Computed values

crystal & symmetry & method & formation energy [eV/atom] \\
\hline
HfTaWC3 & P63mc & r2SCAN & -0.57 \\
Ga3SbCl6 & P2_1 & r2SCAN+rVV10 & -1.09 \\